Al₂SrSe₄ (#125) / MACE-MPA-0+D3(BJ) (machine-learned potential) / bulk modulus: 39 GPa
ZnFeMn₂ (#123) / PBEsol / theoretical density: 8.223 g/cm^3 / average nearest-neighbour interatomic distance: 2.447 Å / a-axis length: 2.890 Å / length of lattice vector c: 5.586 Å / Mn-site bond length averaged over the 13 nearest neighbours: 2.612 Å
ZnCuBa₂ (#160) / r2SCAN / density of states within about 0.2 eV of the Fermi energy: 0.863 states/eV per atom / mean carrier speed at the Fermi energy: 3.746 10⁵ m/s
TaNbPt2 (C2/m) / r2SCAN+rVV10 / density of states within about 0.4 eV of the Fermi energy: 0.748 states/eV per atom
RuTiK₂C₆ (#225) / SevenNet-0 (machine-learned potential) (remark: without LO-TO splitting) / top zone-centre optical mode: 902 cm⁻¹
CuPt₆Mg (#225) / HSE06 / theoretical band gap: 0.00 eV
Sb3GaSe2S2Te2 (Cm) / M05-2X / theoretical min. direct gap: 3.072 eV
AlAu₂Mg (#123) / r2SCAN / stiffness matrix element C13: 105.8 GPa / stiffness matrix element C33: 130.9 GPa / stiffness matrix element C44: 52.21 GPa / polycrystalline Poisson's ratio ν (Hill average): 0.371 / longitudinal wave velocity of the polycrystalline aggregate: 3.797 km s⁻¹ / isotropic aggregate VS: 1.719 km s⁻¹
SnPb₂Mg₂S₅ (#160), +1.2% uniaxial strain along [0001] / HSE06 / theoretical band gap: 0.69 eV
Al₆Pt (#12) / EAM (force field) / bulk modulus: 99 GPa
Cu₃Ni₂Zr (#191) / PET-OMat-S (machine-learned potential) / atomic volume: 13.4 Å³/atom
Ca3GaO (Pm-3m), -1.6% biaxial strain in the (001) plane / HSE06 / lowest zone-centre optic mode frequency (negative when imaginary): 114.4 cm⁻¹
TlNi₆Ta (#123) / MACE-MPA-0 (machine-learned potential) / atomic volume: 13.0 Å³/atom
Ni3In2Se2 (R-3m), at 8 GPa / PBEsol (remark: without LO-TO splitting) / top zone-centre optical mode: 365 cm⁻¹
IrTiTa₂ (#225) / PET-MAD-S 1.6 (machine-learned potential) (remark: without LO-TO splitting) / top zone-centre optical mode: 259 cm⁻¹
Zn₄HgCdS₂Te₄ (#21) / HSE06 / mean Hg–neighbor distance (4 nearest neighbors): 2.797 Å
WTaHf₂Si₂ (#115) / HSE06 / density of states within about 0.4 eV of the Fermi energy: 0.309 states/eV per atom / maximum zone-centre phonon frequency ω_max of the modelled cell: 380.0 cm⁻¹
YLiTe₂ (#160) / HSE06+D3(BJ) / enthalpy of formation: -1.16 eV per atom
HgCd₃S₃Se (#160) / r2SCAN (remark: without LO-TO splitting) / top zone-centre optical mode: 275 cm⁻¹
TaPd2 (Immm), -2.25% uniaxial strain along [001], other dimensions held / rVV10 / theoretical band gap: 0.00 eV
HfSi₃C₄ (#115) / PBEsol / CBM effective mass: 0.38 mₑ
Al₈AuPt₃ (#221) / OFR2 / theoretical band gap: 0.00 eV
AlGa₅InSb₇ (#160) / PBEsol / atomic volume: 29.5 Å³/atom
Pt2CuAl3 (P4/mmm) / PBEsol / density of states within about 0.4 eV of the Fermi energy: 0.289 states/eV per atom / maximum zone-centre phonon frequency ω_max of the modelled cell: 341.5 cm⁻¹